Simulation summary

DFT (r2SCAN) gives HfWPt4 [Pmmm] an elastic Debye temperature θ_D of 306.0 K. DFT-PBEsol gives Zr2ZnN (zirconium zinc nitride) [R-3m, No. 166] an elastic Debye temperature θ_D of 389.6 K. PET-MAD-S 1.6+D3(BJ) (machine-learned potential) predicts that ZnSnPAs [I212121, No. 24] has an elastic Debye temperature θ_D of 307.0 K. PET-MAD-S 1.6 (machine-learned potential) predicts that Al3NPAs [Imm2] has an elastic Debye temperature θ_D of 551.5 K.